First-principles data

Sr2NiIrO6 (space group I4/m) | r2SCAN | calculated direct band gap 0.69 eV | bandgap calculated with spin–orbit coupling (SOC) 0.56 eV
ordered Hf0.5Zr0.5O2 (space group P2_1/c) | HSE06 | calculated direct band gap 5.37 eV
PbS2 (space group P-3m1) | HSE06 | calculated direct band gap 0.98 eV | bandgap calculated with spin–orbit coupling (SOC) 0.91 eV
Cs3TbF6 (space group Fm-3m) | HSE06 (remark: 4f levels left out) | calculated direct band gap 7.75 eV
K3YF6 (space group P2_1/c) | HSE06 | calculated direct band gap 8.97 eV
Li3TbAs2 (space group P-3m1) | r2SCAN (remark: 4f levels left out) | calculated direct band gap 1.41 eV
Li2CdO2 (space group P-3m1) | HSE06 | calculated direct band gap 3.91 eV
Sr3P14 (space group P2_1/c) | HSE06 | calculated direct band gap 2.58 eV
Al2TeSe2 (space group I4_1md) | HSE06 | calculated direct band gap 3.45 eV
Cs2NaAl3F12 (space group R-3m) | HSE06 | calculated direct band gap 9.48 eV | bandgap calculated with spin–orbit coupling (SOC) 9.45 eV
Ho2S3 (space group Pnma) | HSE06+D3 (remark: 4f levels left out) | calculated direct band gap 1.17 eV [measured: Ho2S3 (monoclinic, P21/m): band gap 2.58 eV]
Ba2SeO5 (space group Pnma) | HSE06 | calculated direct band gap 4.52 eV